formula & system & functional & remark & IAO partial charge on F in the ground state [e] \\
\hline
polar-face SiO$_{2}$/4H-SiC interface model 4 & added F atom (bonded to 1 H at 0.94 Å; 2.2 Å into the amorphous SiO2 from the interface at the Si face (0001) of 4H-SiC) at a regular C-C bond with added 2 F (charge +1; spin moment 1 μB; 0.1 Å into the 4H-SiC from the interface at the Si face (0001) of 4H-SiC) in a stack & HSE & one small model of the interface; the passivant doesn't stay bonded at the defect; a bond of the stack has broken; the named bond stays whole, and another breaks & -0.50 \\